Relaxed structures from a DFT study of Ni on Si's site at the C core of the 90° Shockley partial in SiC (F-43m)

They can include metastable forms and reference structures, such as a clean host or a free molecule. Learned potentials proposed many of the starting structures, and made any amorphous part.

The defect in the dipole's cell (C288NiSi287, net moment 2 μB), relaxed in r2SCAN:
576
Lattice="15.0888 -15.1411 0.0158 16.9147 15.1411 -0.0209 0 0 12.3218" pbc="T T T"
Si 17.453 -12.285 0.012
Si 13.83 -9.783 0.009
C 8.441 -7.881 0.015
C 13.821 -7.886 0.006
Si 15.607 -7.256 0.006
C 15.648 -5.364 0.005
C 20.934 -5.376 0.006
Si 22.708 -4.782 0.022
Si 6.601 -4.692 0.011
Si 17.437 -4.733 0.003
C 22.773 -2.891 0.026
C 27.852 -2.937 0.015
C 6.524 -2.802 0.006
C 17.548 -2.843 0
Si 2.873 -2.194 0.011
Si 14.037 -2.198 0.002
C 2.612 -0.307 0.033
C 14.297 -0.315 0.003
Si 0.805 0.321 0.005
Si 6.048 0.362 0.017
C 27.243 2.141 -0.001
C 16.277 2.211 -0.003
Si 18.077 2.844 -0.006
Si 12.823 2.896 -0.001
C 18.152 4.734 0
C 23.539 4.694 0.029
C 12.866 4.762 0.005
Si 25.345 5.328 0.001
Si 14.629 5.374 0.002
Si 19.948 5.358 0.003
C 9.339 7.24 -0.003
C 14.637 7.251 0.006
C 19.965 7.256 0.001
Si 11.104 7.847 0.019
Si 16.4 7.886 0
Si 21.754 7.892 0.006
C 11.083 9.709 0.046
C 16.364 9.773 -0.003
C 21.73 9.793 -0.004
Si 12.832 10.342 0.009
Si 18.127 10.41 -0.007
C 18.03 12.298 -0.014
Si 14.47 12.904 -0.016
Si 10.914 0.499 0.138
Si 23.52 2.758 0.053
Si 24.549 -2.31 0.159
C 25.152 -0.523 0.746
Si 8.813 0.505 1.166
C 9.411 -2.731 1.448
C 26.627 -0.511 1.371
C 13.043 -12.939 1.545
Si 14.807 -12.298 1.549
C 14.734 -10.408 1.548
C 20.029 -10.366 1.53
Si 16.503 -9.772 1.547
C 11.129 -7.887 1.546
C 16.491 -7.885 1.545
C 21.776 -7.881 1.537
Si 12.929 -7.255 1.547
Si 18.262 -7.25 1.544
Si 23.547 -7.294 1.55
C 12.968 -5.353 1.547
C 18.296 -5.368 1.543
C 7.55 -5.295 1.547
Si 20.072 -4.751 1.546
Si 9.368 -4.66 1.508
Si 14.775 -4.73 1.546
C 20.16 -2.866 1.539
C 14.884 -2.837 1.547
Si 11.34 -2.152 1.526
Si 16.702 -2.204 1.538
C 22.191 -0.379 1.488
C 16.942 -0.318 1.525
Si 18.766 0.313 1.498
Si 30.165 0.308 1.512
C 3.257 2.229 1.533
C 13.647 2.218 1.54
C 18.956 2.201 1.528
C 8.447 2.318 1.466
Si 26.262 2.724 1.548
Si 15.424 2.848 1.54
Si 20.787 2.809 1.534
Si 4.979 2.904 1.516
Si 10.198 2.945 1.524
C 15.495 4.734 1.542
C 20.842 4.713 1.542
C 26.24 4.665 1.537
C 10.218 4.794 1.538
Si 6.695 5.402 1.507
Si 11.988 5.378 1.544
Si 17.273 5.368 1.54
C 17.29 7.259 1.54
C 22.665 7.259 1.549
Si 13.749 7.866 1.548
Si 19.07 7.893 1.539
C 19.04 9.789 1.536
Si 15.464 10.392 1.538
Si 20.82 10.434 1.535
C 15.372 12.278 1.526
Si 17.109 12.93 1.524
C 16.882 14.82 1.519
Si 11.127 -9.806 1.551
Si 7.544 -7.229 1.557
C 23.545 -5.445 1.559
Si 25.294 -4.841 1.623
C 3.824 -2.811 1.555
Si 21.936 -2.269 1.554
Si 26.989 -2.349 1.569
Si 5.609 -2.142 1.568
C 5.334 -0.256 1.613
C 11.758 -0.3 1.589
Si 3.477 0.344 1.564
Si 13.502 0.327 1.558
C 24.375 2.115 1.647
Si 22.65 5.336 1.566
C 11.989 7.24 1.556
C 13.717 9.74 1.552
C 25.275 -2.994 1.717
Si 23.93 0.241 1.897
C 9.092 -0.276 2.894
Si 8.602 -2.103 3.021
C 29.288 -0.34 3.022
Si 21.346 0.271 3.017
Si 27.423 0.259 2.981
Si 7.576 2.947 3.014
C 7.578 4.802 3.042
C 15.71 -12.927 3.089
Si 17.46 -12.286 3.092
C 12.048 -10.422 3.088
C 17.393 -10.402 3.087
Si 13.832 -9.783 3.087
Si 19.148 -9.76 3.081
C 8.441 -7.882 3.095
C 13.823 -7.887 3.086
C 19.132 -7.888 3.083
Si 15.608 -7.257 3.085
Si 20.896 -7.273 3.08
Si 10.237 -7.23 3.083
C 15.649 -5.366 3.084
C 20.907 -5.415 3.085
C 10.258 -5.301 3.07
Si 22.673 -4.844 3.092
Si 12.083 -4.704 3.086
Si 17.435 -4.735 3.083
Si 6.652 -4.634 3.093
C 22.683 -3.017 3.09
C 27.861 -2.916 3.114
C 12.168 -2.806 3.096
C 17.541 -2.847 3.079
C 6.646 -2.667 3.092
Si 2.866 -2.196 3.089
Si 14.028 -2.192 3.09
Si 19.332 -2.223 3.076
C 2.62 -0.306 3.088
C 14.3 -0.309 3.111
C 19.553 -0.334 3.054
Si 0.818 0.323 3.071
Si 10.865 0.346 3.091
Si 16.107 0.323 3.085
C 11.014 2.236 3.06
C 16.284 2.211 3.077
C 21.656 2.159 3.093
C 27.241 2.16 3.064
C 5.82 2.352 3.068
Si 18.083 2.842 3.073
Si 29.029 2.818 3.061
Si 12.789 2.852 3.076
C 12.846 4.732 3.083
C 18.157 4.736 3.077
C 23.543 4.687 3.126
Si 25.351 5.33 3.084
Si 9.341 5.398 3.073
Si 14.618 5.359 3.082
Si 19.953 5.362 3.08
C 14.63 7.24 3.086
C 9.338 7.252 3.082
C 19.975 7.267 3.079
Si 11.108 7.845 3.101
Si 16.396 7.881 3.08
Si 21.769 7.911 3.083
C 11.093 9.698 3.129
C 16.361 9.768 3.077
C 21.762 9.834 3.075
Si 12.833 10.349 3.099
Si 18.124 10.407 3.074
C 18.026 12.296 3.065
Si 14.473 12.913 3.062
Si 6.011 0.502 3.216
Si 23.53 2.764 3.181
Si 24.363 -2.343 3.269
C 23.838 -0.511 3.752
Si 8.105 0.511 4.25
C 22.304 -0.499 4.409
C 8.436 2.321 4.549
C 13.035 -12.939 4.624
Si 14.805 -12.301 4.629
C 14.732 -10.41 4.629
C 20.027 -10.363 4.63
Si 11.148 -9.78 4.629
Si 16.502 -9.775 4.627
C 11.14 -7.872 4.623
C 16.489 -7.888 4.626
C 21.778 -7.88 4.621
Si 18.259 -7.255 4.623
Si 23.547 -7.284 4.637
Si 7.543 -7.229 4.635
Si 12.936 -7.248 4.625
C 12.974 -5.352 4.622
C 18.29 -5.375 4.624
C 23.547 -5.428 4.645
C 7.55 -5.298 4.632
Si 20.063 -4.766 4.623
Si 9.366 -4.662 4.623
Si 14.778 -4.73 4.624
C 20.14 -2.892 4.621
C 3.806 -2.829 4.624
C 14.89 -2.841 4.624
C 9.404 -2.733 4.619
Si 21.91 -2.327 4.612
Si 26.966 -2.276 4.636
Si 16.703 -2.205 4.621
Si 5.575 -2.143 4.628
C 26.739 -0.383 4.557
C 16.943 -0.319 4.62
Si 3.415 0.336 4.647
Si 13.439 0.338 4.648
Si 18.745 0.316 4.601
Si 30.157 0.308 4.577
C 3.25 2.229 4.623
C 13.635 2.219 4.62
C 18.947 2.206 4.615
Si 15.421 2.844 4.617
Si 20.771 2.824 4.617
Si 26.338 2.809 4.635
Si 4.975 2.91 4.62
Si 10.192 2.9 4.598
C 15.492 4.731 4.621
C 20.836 4.724 4.624
C 26.278 4.713 4.62
C 10.214 4.766 4.609
Si 22.644 5.348 4.644
Si 6.697 5.4 4.593
Si 11.983 5.367 4.625
Si 17.272 5.365 4.618
C 11.988 7.233 4.637
C 17.289 7.255 4.619
C 22.662 7.265 4.627
Si 13.749 7.862 4.628
Si 19.068 7.889 4.619
C 13.721 9.734 4.63
C 19.037 9.782 4.613
Si 15.465 10.393 4.617
Si 20.814 10.426 4.613
C 15.375 12.283 4.606
Si 17.113 12.931 4.605
C 16.89 14.824 4.588
Si 25.304 -4.827 4.683
C 25.283 -2.975 4.74
Si 11.298 -2.154 4.651
C 5.16 -0.281 4.682
C 11.578 -0.27 4.694
C 24.556 2.146 4.736
Si 24.995 0.263 4.957
C 7.824 -0.283 5.961
Si 21.512 0.266 6.044
Si 8.32 -2.136 6.093
C 19.637 -0.336 6.102
C 29.361 -0.342 6.13
Si 27.568 0.262 6.09
C 21.685 2.165 6.133
C 5.871 2.257 6.145
Si 7.586 2.934 6.102
C 7.577 4.79 6.128
Si 9.343 5.386 6.148
C 18.031 12.299 6.148
Si 14.475 12.905 6.146
C 15.704 -12.927 6.173
Si 17.454 -12.285 6.174
C 12.051 -10.415 6.171
C 17.392 -10.397 6.169
Si 13.834 -9.779 6.171
Si 19.146 -9.743 6.163
C 8.442 -7.878 6.176
C 13.823 -7.883 6.167
C 19.137 -7.869 6.164
Si 15.608 -7.255 6.167
Si 20.907 -7.254 6.162
Si 10.241 -7.239 6.164
C 15.648 -5.363 6.166
C 20.93 -5.38 6.166
C 10.273 -5.326 6.151
Si 22.703 -4.785 6.183
Si 6.601 -4.692 6.171
Si 12.093 -4.715 6.162
Si 17.435 -4.734 6.164
C 22.758 -2.899 6.184
C 27.852 -2.923 6.169
C 6.524 -2.801 6.167
C 12.198 -2.823 6.161
C 17.544 -2.844 6.162
Si 2.874 -2.194 6.173
Si 14.038 -2.198 6.164
Si 19.342 -2.219 6.153
C 2.613 -0.307 6.196
C 14.298 -0.315 6.165
Si 0.807 0.321 6.169
Si 16.098 0.322 6.153
Si 6.048 0.362 6.178
C 16.277 2.21 6.158
C 27.263 2.157 6.167
C 11.07 2.345 6.153
Si 18.077 2.843 6.153
Si 23.539 2.77 6.215
Si 29.04 2.829 6.156
Si 12.823 2.896 6.16
C 18.151 4.734 6.16
C 23.544 4.693 6.182
C 12.866 4.762 6.165
Si 25.35 5.335 6.163
Si 14.629 5.374 6.163
Si 19.946 5.36 6.162
C 9.34 7.241 6.158
C 14.638 7.25 6.166
C 19.965 7.257 6.161
Si 11.105 7.848 6.179
Si 16.401 7.886 6.16
Si 21.753 7.895 6.164
C 11.085 9.711 6.206
C 16.365 9.772 6.158
C 21.73 9.795 6.155
Si 12.832 10.349 6.167
Si 18.128 10.41 6.154
Si 24.528 -2.322 6.329
Si 10.915 0.499 6.299
C 25.062 -0.499 6.764
Si 8.813 0.505 7.327
C 26.588 -0.501 7.479
C 9.412 -2.731 7.609
C 22.178 -0.372 7.644
C 8.447 2.318 7.627
C 13.044 -12.938 7.711
Si 14.808 -12.297 7.714
C 14.734 -10.408 7.71
C 20.029 -10.366 7.692
Si 11.128 -9.805 7.713
Si 16.503 -9.772 7.709
C 11.13 -7.886 7.707
C 16.491 -7.885 7.707
C 21.776 -7.881 7.699
Si 12.93 -7.254 7.709
Si 23.547 -7.293 7.711
Si 7.544 -7.226 7.718
Si 18.262 -7.25 7.705
C 12.969 -5.352 7.708
C 18.296 -5.367 7.704
C 23.546 -5.444 7.719
C 7.55 -5.293 7.707
Si 20.071 -4.751 7.706
Si 9.369 -4.659 7.669
Si 14.775 -4.73 7.707
C 20.158 -2.865 7.7
C 3.824 -2.811 7.717
C 14.885 -2.837 7.709
Si 21.933 -2.264 7.712
Si 26.974 -2.337 7.715
Si 11.341 -2.151 7.688
Si 16.703 -2.204 7.702
Si 5.609 -2.142 7.729
C 16.945 -0.318 7.69
Si 3.477 0.344 7.726
Si 13.503 0.327 7.72
Si 18.77 0.313 7.662
Si 30.163 0.309 7.68
C 3.257 2.23 7.695
C 13.647 2.218 7.701
C 18.957 2.202 7.687
Si 26.261 2.729 7.712
Si 15.424 2.848 7.701
Si 20.787 2.813 7.687
Si 4.98 2.904 7.678
Si 10.198 2.945 7.685
C 15.495 4.734 7.703
C 20.842 4.717 7.698
C 26.24 4.668 7.698
C 10.218 4.794 7.699
Si 22.648 5.344 7.719
Si 6.695 5.402 7.669
Si 11.988 5.378 7.705
Si 17.274 5.368 7.7
C 11.989 7.239 7.716
C 17.29 7.259 7.701
C 22.664 7.264 7.705
Si 13.749 7.866 7.707
Si 19.07 7.893 7.7
C 13.718 9.74 7.708
C 19.041 9.789 7.697
Si 15.464 10.392 7.698
Si 20.82 10.434 7.696
C 15.372 12.277 7.687
Si 17.108 12.93 7.687
C 16.881 14.82 7.684
Si 25.297 -4.843 7.783
C 5.334 -0.256 7.775
C 11.758 -0.299 7.75
C 24.372 2.128 7.802
C 25.273 -3 7.868
Si 23.931 0.265 8.001
C 9.092 -0.276 9.055
Si 27.359 0.245 9.141
C 12.042 -10.429 9.25
C 17.393 -10.402 9.248
Si 13.828 -9.787 9.249
Si 19.148 -9.759 9.242
C 13.822 -7.89 9.247
C 19.133 -7.885 9.244
Si 15.607 -7.257 9.246
Si 20.898 -7.271 9.241
Si 10.236 -7.231 9.245
C 15.65 -5.366 9.246
C 20.911 -5.409 9.245
C 10.258 -5.301 9.232
Si 12.083 -4.704 9.248
Si 17.437 -4.734 9.244
C 22.695 -3.003 9.249
C 17.545 -2.846 9.242
Si 19.338 -2.22 9.239
Si 8.602 -2.103 9.182
C 2.619 -0.306 9.25
C 19.568 -0.331 9.223
C 29.263 -0.344 9.18
Si 0.817 0.322 9.235
Si 16.109 0.323 9.247
Si 21.363 0.287 9.179
C 27.222 2.146 9.227
C 11.014 2.236 9.221
C 16.284 2.211 9.238
C 21.648 2.172 9.248
C 5.82 2.352 9.23
Si 18.084 2.842 9.233
Si 29.016 2.809 9.225
Si 7.576 2.947 9.175
Si 12.789 2.852 9.237
C 12.846 4.732 9.244
C 18.158 4.736 9.238
C 7.578 4.801 9.203
Si 25.346 5.33 9.245
Si 9.341 5.398 9.234
Si 14.618 5.359 9.242
Si 19.954 5.362 9.24
C 14.63 7.24 9.245
C 9.338 7.251 9.243
C 19.976 7.268 9.239
Si 16.396 7.881 9.241
Si 21.77 7.911 9.244
C 16.361 9.768 9.238
C 21.762 9.834 9.236
Si 18.124 10.407 9.235
C 18.025 12.295 9.227
Si 14.464 12.91 9.22
C 15.71 -12.927 9.252
Si 17.46 -12.286 9.255
C 8.441 -7.881 9.255
Si 22.678 -4.838 9.252
Si 6.653 -4.634 9.254
C 27.855 -2.925 9.259
C 12.168 -2.806 9.257
C 6.646 -2.667 9.253
Si 2.865 -2.197 9.251
Si 14.028 -2.192 9.252
C 14.3 -0.308 9.273
Si 10.865 0.346 9.252
Si 23.509 2.788 9.328
C 23.534 4.706 9.273
Si 11.108 7.842 9.262
C 11.093 9.693 9.289
Si 12.832 10.345 9.252
Si 24.388 -2.341 9.416
Si 6.012 0.502 9.377
C 23.858 -0.48 9.825
Si 8.105 0.51 10.411
C 22.366 -0.48 10.565
C 26.727 -0.455 10.719
Si 30.139 0.303 10.736
C 8.436 2.321 10.71
C 16.881 14.823 10.747
C 13.028 -12.944 10.784
Si 14.8 -12.304 10.79
C 14.73 -10.412 10.79
C 20.027 -10.363 10.791
Si 11.137 -9.791 10.79
Si 16.5 -9.775 10.788
C 11.136 -7.878 10.783
C 16.489 -7.887 10.787
C 21.777 -7.88 10.782
Si 12.933 -7.252 10.786
Si 18.26 -7.253 10.784
Si 23.546 -7.285 10.798
Si 7.543 -7.23 10.797
C 12.973 -5.354 10.783
C 18.295 -5.372 10.785
C 23.545 -5.43 10.805
C 7.55 -5.298 10.793
Si 20.07 -4.76 10.784
Si 25.302 -4.835 10.843
Si 9.366 -4.662 10.784
Si 14.778 -4.731 10.785
C 20.156 -2.882 10.782
C 3.806 -2.83 10.785
C 14.891 -2.841 10.785
C 9.404 -2.734 10.78
Si 21.934 -2.317 10.776
Si 26.974 -2.302 10.793
Si 11.298 -2.154 10.812
Si 16.705 -2.204 10.782
Si 5.574 -2.143 10.79
C 5.161 -0.281 10.843
C 16.947 -0.318 10.782
Si 3.415 0.336 10.808
Si 13.438 0.339 10.808
Si 18.751 0.318 10.765
C 3.251 2.229 10.784
C 13.635 2.22 10.781
C 18.945 2.207 10.776
Si 15.422 2.845 10.777
Si 20.768 2.826 10.779
Si 26.294 2.771 10.79
Si 4.975 2.91 10.781
Si 10.192 2.9 10.759
C 15.492 4.732 10.782
C 20.836 4.725 10.786
C 26.265 4.699 10.78
C 10.214 4.766 10.769
Si 22.643 5.349 10.806
Si 6.697 5.4 10.754
Si 11.983 5.367 10.787
Si 17.273 5.365 10.779
C 11.987 7.232 10.799
C 17.289 7.255 10.78
C 22.662 7.266 10.789
Si 13.749 7.861 10.788
Si 19.069 7.888 10.78
C 13.718 9.733 10.789
C 19.036 9.781 10.775
Si 15.463 10.393 10.778
Si 20.814 10.424 10.775
C 15.37 12.281 10.765
Si 17.108 12.931 10.764
C 25.282 -2.982 10.897
C 11.577 -0.27 10.855
C 24.477 2.208 10.865
Ni 24.91 0.272 11.19
C 7.824 -0.283 12.122
Si 27.524 0.242 12.243
Si 21.528 0.272 12.215
C 15.704 -12.927 12.332
C 12.045 -10.422 12.331
C 17.392 -10.397 12.329
Si 19.146 -9.742 12.324
C 19.138 -7.868 12.325
Si 20.908 -7.252 12.323
Si 10.24 -7.242 12.324
C 10.273 -5.328 12.311
Si 12.092 -4.716 12.323
C 12.198 -2.824 12.322
Si 19.348 -2.217 12.314
Si 8.32 -2.137 12.254
C 19.648 -0.335 12.263
C 29.345 -0.345 12.289
Si 16.097 0.323 12.312
C 21.673 2.164 12.299
C 5.871 2.257 12.306
C 11.07 2.345 12.314
Si 29.025 2.819 12.313
Si 7.586 2.934 12.263
C 7.577 4.79 12.289
Si 9.342 5.385 12.308
